Rb<sub>2</sub>CaCd<sub>2</sub>O<sub>4</sub> (C2/m, no. 12) by LDA -> minimum optical phonon frequency ω<sub>min</sub> at the Γ point (imaginary modes negative) 73.74 cm^-1
Zn<sub>2</sub>TiGeO<sub>6</sub> (R3, no. 146) by r2SCAN -> minimum optical phonon frequency ω<sub>min</sub> at the Γ point (imaginary modes negative) 109.5 cm^-1